Calculated properties

[r2SCAN meta-GGA] cubic RuSc₃N(210) surface [Pm-3m]: surface energy = 1.49 J/m2
[r2SCAN+D4] SeS [P3221]: volume = 26.4 Å³/atom
[HSE06 hybrid DFT] monoclinic Al₆Ni₅O₁₄ [P2/m]: theoretical least direct gap = 4.75 eV
[HSE06 hybrid DFT] GaSbO4 [Cmmm]: theoretical least direct gap = 3.05 eV
[Boltzmann equation in r2SCAN] cristobalite-like BPO₄, temperature: 300: mean lattice thermal conductivity at 300 K by the Boltzmann equation in r2SCAN = 55.15 W/(m K), lattice thermal conductivity in r2SCAN at 300 K in the worst direction = 49.6 W/(m K), ratio of the best direction's lattice thermal conductivity to the worst's at 300 K by the Boltzmann equation in r2SCAN = 1.17, mean width of the phonons, as a share of their frequency, at 300 K by the Boltzmann equation in r2SCAN = 0.63 %, share of the lattice thermal conductivity that is tunnelling between modes at 300 K by the Boltzmann equation in r2SCAN = 0.34 %
[r2SCAN, from the optical spectrum] cubic La₃SrTe₄ [Pm-3m]: plasma energy of the free electrons = 4.22 eV
[HSE06 hybrid DFT] Li6LaAs3 [R-3m]: theoretical band gap = 0.90 eV
[HSE06 hybrid DFT] AgBi(CO3)2 [R3m]: theoretical least direct gap = 3.96 eV